Simulation summary

A Tb-on-Cd substitution in ordered CdTe0.25Se0.75 [Pmm2] (site 1b at 0 0.5 0.04) was studied in hybrid DFT (HSE06) (remark: 4f levels left out), where its (+1/0) defect level above the top of the valence band equals 1.27 eV and its (+1/0) defect level below the bottom of the conduction band equals 0.01 eV.
Within r2SCAN with HSE06 band edges, interstitial H in LaZnSbO [P4/nmm] is found to have a (+1/-1) defect level above the top of the valence band of 0.17 eV and a (+1/-1) defect level below the bottom of the conduction band of 0.41 eV.